Computed values

DFT (r2SCAN) gives LiSr2Al(CN2)4 [C2/c] a mean atomic volume of 14.2 A^3/atom.
DFT (r2SCAN) predicts that KO3RbSn [C2/c] has a mean atomic volume of 18.7 A^3/atom.
DFT (r2SCAN) gives BaCd2F8Pb [I-4m2] a mean atomic volume of 15.6 A^3/atom.
r²SCAN+rVV10 gives C14H17ClN2OS2 [P-1] a mean atomic volume of 9.8 A^3/atom.